At the PBEsol on HSE06 geometries level, the Si_Zr-Ti_Zr associate in m-ZrO2 (charge +1, spin 1/2, about C1 symmetry, nucleus: Zr with 7 O at 2.04 to 2.28 Å, 2.18 Å from the atom with the most spin) (remark: a lower, rearranged state exists; the isotropic part is numerically unsure by about 3 MHz; the isotropic part lacks core polarization) shows a ⁹¹Zr isotropic hyperfine coupling constant of 5.73 MHz.
At the DD-PBE0 on HSE06 geometries level, Zn_Hf in ordered Hf0.5Zr0.5O2 [Pc, no. 7] (polar orthorhombic phase, Hf and Zr in alternate (001) planes, charge -1, spin 1/2, about C1 symmetry, nucleus: Zr with 7 O at 2.01 to 2.28 Å, 2.28 Å from the atom with the most spin) (remark: this charge is never the stable one; the isotropic part is numerically unsure by about 3 MHz; the isotropic part lacks core polarization) shows a ⁹¹Zr isotropic hyperfine coupling constant of 8.14 MHz.